{"formula": "SrSeO3 (strontium selenite)", "sg": "P2_1/m, monoclinic", "case": "(100)-oriented surface, 16.9-Å-thick slab", "xc": "r2SCAN", "IP [eV]": 5.3}